With r2SCAN+rVV10, we obtain for Na3Nd2DySe6 [C2/m] a V/N of 26.2 Å^3/atom. Calculations on Ag2BaMgO8V2 [No. 147] with r2SCAN + spin-orbit coupling yield a valence-band spin splitting of 0.00 meV, a k-linear spin-splitting coefficient of the valence band of 0.00 eV Å, a spin splitting ΔCB of 0.00 meV and a SOC-induced spin-splitting parameter α (conduction band) of 0.00 eV Å. Calculations on Al5Ni2Y [No. 71] with r2SCAN yield an Im ε_inter at ħω = 3 eV of 15 and an Im ε_inter at ħω = 5 eV of 8.5. With r2SCAN, we obtain for Ba3Mg3Zn8 [Immm] a n(Ba 5p) per atom summed over filled states of 6.0, a centre of gravity of the occupied Ba 5p states with respect to the Fermi energy of -13.63 eV, a n(Zn 3d) per atom summed over filled states of 10 and a centre of gravity of the occupied Zn 3d states with respect to the Fermi energy of -7.30 eV. With HSE06, we obtain for Nb2WSe2S4 [Cm] a maximum absolute site-projected moment within Nb spheres of 0.28 μ_B and a maximum absolute site-projected moment within W spheres of 0.26 μ_B. With r2SCAN, we obtain for Cu4FeGe2S7 [C2] a largest sphere-integrated spin magnetic moment of 3.20 μ_B. Calculations on B2BaCaPd8 [No. 191] with r2SCAN yield a plasma energy ħω_p of 3.39 eV, an RMS Fermi velocity of 4.86 ×10⁵ m/s, a ρλ of 22.6 ×10⁻¹⁶ Ω m², a smallest principal plasma frequency of 3.03 eV, a max. plasma freq. of 4.03 eV and a resistivity–mean free path product along the best axis of 16.7 ×10⁻¹⁶ Ω m². With r2SCAN+rVV10, we obtain for Ba2MnGaSe5 [Cmc21] a n(Ba 5p) per atom summed over filled states of 6.0, a centre of gravity of the occupied Ba 5p states with respect to the Fermi energy of -12.65 eV, a n(Mn 3d) per atom summed over filled states of 5.3, a centre of gravity of the occupied Mn 3d states with respect to the Fermi energy of -3.35 eV, a n(Ga 4s) per atom summed over filled states of 1.0 and a centre of gravity of the occupied Ga 4s states with respect to the Fermi energy of -7.55 eV.